Simulation summary

ordered Ga₀.₇₅Al₀.₂₅P₀.₅As₀.₅ [R3m, no. 160], neutral point defect V_{P} (site 2 of 2), 32-atom supercell, referenced to the pure elements by MACE-MPA-0 (machine-learned potential) -> ΔEf 2.8 eV
Nb₅Hf₃N₈ [Pmm2, no. 25], neutral point defect V_{Nb} (site 3 of 4), 32-atom supercell, referenced to the pure elements by r2SCAN (remark: doubtful: it includes the strain energy of another functional's geometry) -> ΔEf 1.6 eV
Ti₅SiN₈ [I4̄, no. 82], neutral point defect V_{Ti} (site 1 of 2), 28-atom supercell, referenced to the pure elements by PBE -> ΔEf 10.4 eV
SnZrTe₄ [P2/m, no. 10], neutral point defect Snᵢ, 24-atom supercell, referenced to the pure elements by PBE+D3(BJ) -> ΔEf -0.2 eV
Cd₂MgPAs [P3m1, no. 156], neutral point defect V_{Cd} (next to 3 As, 3 Cd and 1 P), 30-atom supercell, referenced to the pure elements by PET-OMat-S (machine-learned potential) -> ΔEf 0.9 eV
ordered Si₀.₈₇₅Ge₀.₁₂₅ [P4̄3m, no. 215], neutral point defect Ge_{Si} (next to 1 Ge and 3 Si), 32-atom supercell, Ge-rich conditions by r2SCAN -> ΔEf 0.0 eV
zinc-blende tin carbide [F4̄3m, no. 216], neutral point defect V_{Sn}, 32-atom supercell, Sn-rich conditions by PBE -> ΔEf 6.0 eV
ScYN₂ [Cm, no. 8], neutral point defect Sc_{Y} (site 3 of 3), 36-atom supercell, referenced to the pure elements by LDA (remark: doubtful: it includes the strain energy of another functional's geometry) -> ΔEf -0.3 eV
FePI [Pmn21], neutral Fe vacancy, 24-atom cell, from the pure elements by PBEsol -> ΔEf 1.7 eV
NiCoSi₄ [R3̄m, no. 166], neutral point defect V_{Co}, 24-atom supercell, referenced to the pure elements by LDA (remark: doubtful: it includes the strain energy of another functional's geometry) -> ΔEf 3.1 eV
rutile SnO2 [P42/mnm], neutral Sn vacancy, 24-atom cell, Sn-rich by PBEsol (remark: doubtful: the run may have ended in a false, metastable or unconverged electronic or spin state) -> ΔEf 12.7 eV
InSc₂N₃ [P3̄m1, no. 164], neutral point defect V_{N} (site 2 of 4), 36-atom supercell, referenced to the pure elements by optB88-vdW (remark: doubtful: it includes the strain energy of another functional's geometry) -> ΔEf 1.6 eV
GeBiSbS₄ [R3m, no. 160], neutral point defect Sb_{Ge}, 28-atom supercell, referenced to the pure elements by rev-vdW-DF2 -> ΔEf 0.2 eV
MgCd5S3Te3 [Pm], neutral S vacancy (next to 4 Cd), 24-atom cell, from the pure elements by PBEsol (remark: doubtful: it includes the strain energy of another functional's geometry) -> ΔEf 3.2 eV
WNbSe2Te2 [P3m1], neutral Nb vacancy, 24-atom cell, from the pure elements by PET-OMAD-S (machine-learned potential) (remark: doubtful: it includes the strain energy of another functional's geometry) -> ΔEf 3.2 eV
B27 titanium monosilicide, neutral point defect Siᵢ, 32-atom supercell, Ti-rich conditions by PET-OMat-S (machine-learned potential) -> ΔEf 5.2 eV